Calculated properties

Formula; Space group; Case; Theory; Remark; Surface energy σ [J m-2]
(010) Ge3Mo2O9 surface; P-1, no. 2; -; r²SCAN+U; -; 1.07
Cs8PdI6; I4/mmm; (213) surface; r²SCAN+rVV10; -; 0.20
(100) C15 Cr2Ta surface; -; non-spin-polarized; r²SCAN; -; 3.63
(102) Ag9Li3Te2 surface; P21/m, no. 11; -; r²SCAN; -; 0.62
(10-1) Ta4Ag3LiO12 surface; Pm, no. 6; -; r²SCAN; may be polar; 1.04
W35C37; P3m1; (0001) surface; r²SCAN; -; 3.90
(10-10) Ga9In9AuCu17O36 surface; P3m1, no. 156; -; r²SCAN; -; 0.67
(115) AlInOTe2 surface; Cm, no. 8; -; r²SCAN+rVV10; perhaps lowered by a distortion; 0.37